Simulation summary

r2SCAN+SOC gives the (110) surface of Sc2PdCu in P4/mmm (6.9 Å film) a work function of 3.48 eV. GGA-PBEsol predicts that the (001) surface of yttrium zirconium antimonide (Y2ZrSb3) in I4/mmm, #139 (film thickness 9.0 Å) has a work function of 3.58 eV.